{"formula": "rock-salt MgO with 2 Ga in place of Mg and 2 Li in place of Mg in a 16 f.u. cell", "case": "stress-free P4/mmm structure, most stable ordering found, pseudocubic frame with a ≤ b ≤ c", "xc": "DFT-PBEsol", "remark": "the same calculation in PBEsol on the r2SCAN+rVV10 structure missed its lab check", "ε∞,aa": 3.38, "electronic dielectric constant ε∞ along b": 3.35, "c-axis electronic dielectric constant": 3.35}
{"formula": "rutile TiO2 with 1 Pb for Ti and 2 F for O in 16 formula units", "case": "lowest arrangement found, stress-free, space group C2, the ideal rutile cell's axes a ≤ b", "xc": "DFT-PBEsol", "remark": "the same calculation in PBEsol on the r2SCAN+rVV10 structure missed its lab check; the rutile cell can't hold a distortion that may lower it; the gap is narrow, which makes responses unsure", "ε∞,aa": 6.99, "electronic dielectric constant ε∞ along b": 6.99, "c-axis electronic dielectric constant": 8.29}
{"formula": "rutile-structured TiO2 with Ti-site co-substitution of 2 In and 1 W per 16-f.u. supercell", "case": "stress-free P1 cell, most stable atomic arrangement found, axes from the ideal rutile unit cell (a ≤ b)", "xc": "PBEsol on r2SCAN+rVV10 geometries", "remark": "this method missed its lab check; the rutile cell can't hold a distortion that may lower it", "ε∞,aa": 6.67, "electronic dielectric constant ε∞ along b": 6.67, "c-axis electronic dielectric constant": 7.77}
{"formula": "perovskite BaZrO3 with 1 Al and 1 Nb both substituting for Zr per 8 formula units", "case": "stress-free P4/m structure, most stable ordering found, pseudocubic frame with a ≤ b ≤ c", "xc": "DFT (LDA)", "remark": "the same calculation in PBEsol on the r2SCAN+rVV10 structure missed its lab check; its symmetry isn't settled", "ε∞,aa": 4.99, "electronic dielectric constant ε∞ along b": 4.99, "c-axis electronic dielectric constant": 5.00}
{"formula": "rutile-structured TiO2 with Ti-site co-substitution of 1 Be and 1 W per 16-f.u. supercell", "case": "stress-free P1 cell, most stable atomic arrangement found, axes from the ideal rutile unit cell (a ≤ b)", "xc": "DFT (LDA)", "remark": "the same calculation in PBEsol on the r2SCAN+rVV10 structure missed its lab check; the rutile cell is partly reconstructed; the rutile cell can't hold a distortion that may lower it", "ε∞,aa": 6.88, "electronic dielectric constant ε∞ along b": 6.97, "c-axis electronic dielectric constant": 7.89}
{"formula": "perovskite SrHfO3 with 2 Bi for Sr and 1 Sr vacancy in 8 formula units", "case": "lowest arrangement found, stress-free, space group Pm, pseudocubic axes a ≤ b ≤ c", "xc": "DFT-PBEsol", "remark": "the same calculation in PBEsol on the r2SCAN+rVV10 structure missed its lab check", "ε∞,aa": 4.91, "electronic dielectric constant ε∞ along b": 4.64, "c-axis electronic dielectric constant": 4.80}